Computed values

When the surface reaction Ti(CH<sub>3</sub>)Cl<sub>3</sub>* + H* ⟶ TiCl<sub>3</sub>* + CH<sub>4</sub>* on the Si/Ti-terminated Ti<sub>5</sub>Si<sub>3</sub>(0001) slab is calculated with RPBE//rev-vdW-DF2 (remark: this method puts whole depositions too far uphill; the program warned about an electronic state), the reaction energy for separately adsorbed reactants and products is -0.27 eV.
We ran HSE06 on r2SCAN geometries on α-phase Ga<sub>2</sub>O<sub>3</sub> (space group R-3c) with 6.25% of the Ga atoms replaced by Ti (2.6×10²¹ cm⁻³) (neutral dopant array, unrelaxed cell (undoped r2SCAN lattice), site symmetry 1, SOC off) (remark: not checked against measurements; another form is close in energy, and other methods may prefer it) and found that its mean energy of the lowest Ti d resonance in the minority spin channel of the conduction band relative to the VBM is 6.87 eV, its onset of the lowest minority-spin Ti d-derived states in the conduction band above the VBM is 6.63 eV, its top of the lowest titanium d level, minority spin, in the conduction band, above the valence band edge is 7.04 eV, its filling of the lowest minority-spin Ti d level in the conduction band is 0.0 % and its share on Ti of the lowest minority-spin Ti d level in the conduction band is 80 %.
We ran r2SCAN on HSE06 geometries on Ni on Si's site in zinc-blende SiGe (F-43m) (an ordered alloy, charge -1, spin 1/2, about Cs symmetry, nucleus: Ge with 1 Ni at 2.35 Å and 3 Si at 2.39 to 2.44 Å, 2.35 Å from the atom with the most spin, mean of 2 alike) (remark: not the lowest state that a search found; not HSE06's ground state; the isotropic part lacks core polarization) and found that its a<sub>iso</sub>(⁷³Ge) is -50.7 MHz and its ⁷³Ge axial hyperfine parameter b (defined by A∥ = a + 2b) is -3.46 MHz.
We ran ωB97M-V/SMD//B3LYP-D4 on the aqueous cleavage of the W-O bond of WO2(OH)-OWO2OH (a cluster model of WO3) by HF2⁻ (4 further explicit waters, etchant at 1 mol/L, a path on which the metal first binds the new group) (remark: this method missed its lab check; the metal has fewer neighbors than in many solids, so may react far more easily than its film; the metal may hold too few waters; ωB97M-V's barriers on metals are below measured ones; forms with a further bridge, which can be much lower, were left out) and found that its overall free-energy barrier ΔG‡ (25 °C, largest climb from the reactants or any earlier minimum) is 56.9 kJ mol⁻¹ and its log10 of the Eyring rate constant per bond (s⁻¹) at 25 °C and 1 M etchant is 2.8.
When diffusion of the interstitial H along the Σ5 (001) twist grain boundary in diamond-cubic Si (charge state +1) is calculated with r2SCAN meta-GGA (remark: not checked against measurements; no finite-size charge correction), the migration energy along [310] is 1.19 eV, the migration energy along [-130] is 0.98 eV and the lowest-direction migration energy relative to bulk is 0.50 eV.
We ran ωB97X-D3(BJ) on the reactant complex of the gas-phase abstraction NbH3Cp2 + CH3 → NbH2Cp2 + CH4 (spin doublet) and found that its d(Nb–H) for the bond broken by the reaction is 1.73 Å, its Mayer bond order of the reaction's scissile Nb–H bond is 0.86, its r(C–H) for the bond made in the reaction is 3.51 Å and its Mayer bond order of the C–H bond formed in the reaction is 0.00.
We ran HSE06 on r2SCAN geometries on an O atom (bonded to 2 In and 1 Zn at 2.04 to 2.12 Å) in amorphous In-Zn oxide (In:Zn = 2:1) (defect-free, quenched sample 4) (remark: such values missed their lab check; a learned potential made the glass; the sign means little, as η is near 1) and found that its ¹⁷O QCC (C_Q) is 5.33 MHz.
When an N atom (bonded to 2 C and Ti, and to Mo of the surface; one of 2 alike) of intact adsorbed Ti(NMe2)4 on O(2×1)/Mo(110) with threefold-hollow adsorption at θ_O = 0.5 (adsorbed at a surface density of 0.89 × 10¹⁴ per cm²) is calculated with r2SCAN on r2SCAN+rVV10 geometries (remark: at best metastable, as a reacted form is lower), the N Bader charge (ground state) is -1.22 e, the final-state Bader charge of N, including the core-hole charge is -1.19 e, the Bader electrons gained by the adsorbate upon core-hole creation (overestimates the charge transfer) is 0.55 and the range of initial-state N 1s core-level shifts among like atoms (max − min) is 0.09 eV.
When the surface step CHNH<sub>2</sub>* → NH<sub>2</sub>* + CH* on aluminum/copper-terminated θ-CuAl<sub>2</sub>(101) is calculated with rev-vdW-DF2 (remark: not checked against measurements), the reaction energy for separately adsorbed reactants and products is -0.64 eV.
When gaseous Mo(PH2)Cl3 is calculated with ωB97M-V//ωB97X-D3(BJ) (remark: the singlet is spin-contaminated, so the true gap may be twice this), the spin-state splitting (singlet minus triplet) is 35.8 kJ mol⁻¹.
We ran r2SCAN meta-GGA on an O atom (neighbours Zn at 1.96 Å (which has 3 O), Zn at 2.05 Å (5 O), In at 2.13 Å (6 O), In at 2.28 Å (5 O); 2.53 Å from the defect) at an O vacancy with one H 3.0 Å away (charge -1; as H on metal; the missing O was bonded to 1 Ga and 2 Zn; the metals nearest to the vacant site are Ga at 1.6 Å, Zn at 1.7 Å, Zn at 2.0 Å, Zn at 3.0 Å and Zn at 3.2 Å) in amorphous In-Ga-Zn-O (In:Ga:Zn = 5:1:3) (remark: such values missed their lab check; a learned potential made the glass; it may ionize in a larger cell; metals trap two of the electrons, and in HSE06 such forms are almost never as stable as charge +1) and found that its ¹⁷O QCC (C_Q) is 1.87 MHz and its quadrupole asymmetry parameter η is 0.65.
When aqueous [CuI2(H2O)]⁻ (distorted trigonal planar, singlet) is calculated with ωB97M-V/SMD//B3LYP-D4 with no outer waters, the Cu-I bond order (Wiberg) is 0.33 and the Cu–O(H2O) WBI is 0.06.
When a Si dangling bond with back-bonds to two Si and one Ge near the interface between SiO<sub>2</sub> and Si<sub>0.5</sub>Ge<sub>0.5</sub>(001) pseudomorphic to Si (0.8 Å into the Si0.5Ge0.5 from interface 2, total charge +1, reaction: Si-H + H in a bond of the channel → bare Si + H2) is calculated with HSE06 hybrid DFT (remark: one path at one site in one model; the H2 is bound to the site; the reactants have a lower arrangement; this method missed its lab check), the barrier for the forward reaction is 0.81 eV and the reaction energy is 0.46 eV.
We ran rev-vdW-DF2 on the tungsten adatom on graphene (adsorbed without reacting with the surface) (remark: the same calculation in r2SCAN+rVV10 missed its lab check) and found that its binding energy relative to the free atom (positive = bound) is 0.70 eV.
We ran optB86b-vdW on r2SCAN geometries on vacancy-mediated migration of Fe in hexagonal TaN (No. 187) (N-site species + V_N pair, chemical-potential range cut off by elemental precipitation or spontaneous vacancies, stability against other compounds not imposed) (remark: the same calculation in r2SCAN missed its lab check; may not be converged with the cell's size; a lower path may be missing; diffusion in real samples may be far faster) and found that its activation energy of diffusion with equilibrium vacancies, Ta-rich is 3.86 eV and its activation energy of diffusion with equilibrium vacancies, N-rich is 6.53 eV.
When the aqueous cleavage of the Si-O bond of Si(OSiH3)2(O⁻)-OSiH3 (a cluster model of SiO2 in an alkali) by water (associative mechanism, in pure water, 3 extra water molecules treated explicitly) is calculated with ωB97M-V/SMD//B3LYP-D4 (remark: this method missed its lab check; the change with temperature is unreliable), the overall free-energy barrier ΔG‡ (80 °C, largest climb from the reactants or any earlier minimum) is 71.0 kJ mol⁻¹, the log10(k<sub>Eyring</sub>/s⁻¹) per bond at 80 °C in pure water is 2.4, the overall free-energy barrier ΔG‡ (160 °C, largest climb from the reactants or any earlier minimum) is 74.4 kJ mol⁻¹ and the log10(k<sub>Eyring</sub>/s⁻¹) per bond at 160 °C in pure water is 4.0.
When Bi on Nb's site in NbC (Fm-3m) is calculated with PBEsol on r2SCAN geometries (remark: not checked against measurements; the ideal crystal is unstable in this method), the heat of solution of bismuth (references: bulk Bi and bulk Nb) is 7.42 eV.
When the product complex of the gas-phase ligand exchange CoCl2 + Zn(C2H5)2 → Co(C2H5)Cl + Zn(C2H5)Cl (quartet) is calculated with r2SCAN-D4//ωB97X-D3(BJ) (remark: not checked against measurements), the enthalpy minus the summed enthalpies of the isolated reactants, all at 298 K is -130.3 kJ mol⁻¹.
We ran rev-vdW-DF2 on the elementary step TaI<sub>5</sub>(ads) + H(ads) → TaI<sub>4</sub>(ads) + HI(ads) on Al-terminated Al<sub>3</sub>Ta(110) at a precoverage of 17.2 H nm⁻² (1.4 nm² of surface per periodic cell) (remark: this method missed its lab check on clean surfaces' barriers; the surface itself rearranges; it may split as it lands; the barrier may be too high, as the path starts above the reactants' lowest state; the layer rearranges into a higher form than its reference, and a lower one may exist; the search may have missed a lower arrangement of the layer; may include a further rebuilding of the surface; the path's real top is probably higher; only an estimate, as no saddle converged) and found that its E<sub>act</sub> vs. separately adsorbed reactants is 3.07 eV.
When Ti at an interstitial site in inverse spinel SnZn<sub>2</sub>O<sub>4</sub> (No. 91) (atoms exchanged with reservoirs of the pure elements) is calculated with rev-vdW-DF2 with HSE06 band edges (remark: a lower state may be missing; an unsure finite-size correction; the guest may have taken a host atom's site; not checked against measurements), the ΔH<sub>f</sub> (E<sub>F</sub> = E<sub>VBM</sub> + E<sub>g</sub>/2) is -4.86 eV and the equilibrium charge state for a mid-gap Fermi level is 4 e.
When the reaction of aqueous OH⁻ with Si(SiH<sub>3</sub>)<sub>3</sub>-F (a cluster model of Si after halogen etching) that breaks the Si-F bond (6 extra explicit H2O, [etchant] = 1 M, associative pathway) is calculated with PBE0-D3(BJ)/SMD//B3LYP-D4 (remark: this method missed its lab check; the change with temperature is unreliable), the log10 of the Eyring rate constant per bond (s⁻¹) at 80 °C and 1 M etchant is 9.2.
When Ir at the Ba position in tetragonal TiBaO<sub>3</sub> is calculated with r2SCAN with HSE06 band edges (remark: the perfect host is probably unstable at 0 K; spin-orbit coupling matters here, and is left out; less sure for a partly filled d or f shell; a charge may not be stable; the host's gap is unsure), the trap level E<sub>t</sub> − E<sub>v</sub> (0/+1) is 2.32 eV, the trap depth E<sub>c</sub> − E<sub>t</sub> (0/+1) is 0.99 eV, the trap level E<sub>t</sub> − E<sub>v</sub> (−1/0) is 2.50 eV and the trap depth E<sub>c</sub> − E<sub>t</sub> (−1/0) is 0.81 eV.
When the reaction In-O + H2 → In-H + H-O of one molecule with one In-O bond in amorphous InGaZnO<sub>4</sub> network (one 2.18 Å bond picked as representative, attacked In with 5 O and leaving O with 1 Ga + 1 Zn + 1 In at 114°/126° to the bond) is calculated with r2SCAN+rVV10 (remark: this method missed its lab check on reaction energies; a learned potential made the glass; other bonds change too; the search is unsure in glasses with a metal; reducing the cations instead may be far more favourable), the reaction energy relative to the gas-phase molecule and the pristine glass (negative = exothermic) is 1.12 eV.
We ran rev-vdW-DF2 on adsorbed CH<sub>2</sub>N on Al-terminated Ni<sub>2</sub>Al<sub>3</sub>(10-11) and found that its adsorbate net charge from Bader charge analysis is -2.35 e, its adsorption-induced work function change at a coverage of one adsorbate per 1.21 nm² is -0.08 eV and its harmonic ν<sub>max</sub> of the adsorbate is 2969 1/cm.